Calculated properties

yttrium scandium nitride Y$_2$Sc$_3$N$_5$ in #12; HSE06 hybrid DFT; computed smallest valence-to-conduction band gap at the same k-point 1.700 eV